At the rev-vdW-DF2//r²SCAN+rVV10 level, an inhibitor layer of FC6H4NH2 (bound by FC6H4NH2 → C6H5NF* + ½ H2) on bare Cu(111) (1.48 nm² cell) (remark: r2SCAN+rVV10 missed its lab check on layers' densities and losses) shows a reaction energy per added molecule (from 0 to 0.7 per nm²) of -0.09 eV, a reaction energy per added molecule (from 0.7 to 1.3 per nm²) of -0.14 eV, a reaction energy per added molecule (from 1.3 to 2 per nm²) of -0.09 eV, a reaction energy per added molecule (from 2 to 2.7 per nm²) of -0.24 eV, a reaction energy per added molecule (from 2.7 to 3.4 per nm²) of -0.27 eV and a reaction energy per added molecule (from 3.4 to 4 per nm²) of -0.20 eV.

According to rev-vdW-DF2//r²SCAN+rVV10, an inhibitor layer of 1,2,4-triazole (bound by triazole + OH* → C2H2N3* + H2O) on a-SiO2 with a surface OH coverage of 4.1 per nm² (in-plane cell area 1.45 nm²) (remark: r2SCAN+rVV10 missed its lab check on layers' densities and losses; one patch of a glass that a learned potential made; the full layer is unfavourable at 200 °C and 100 Pa; the slab has a lower form; this layer may not form) has a reaction energy per added molecule (from 2.8 to 3.4 per nm²) of 0.73 eV and a reaction energy per added molecule (from 3.4 to 4.1 per nm²) of 1.52 eV.